Calculated properties

r2SCAN+rVV10 predicts that cubic Yb4Bi3 [I-43d] (remark: the magnetic order is undecided) has a net magnetic moment μ of 0.13 μB/atom.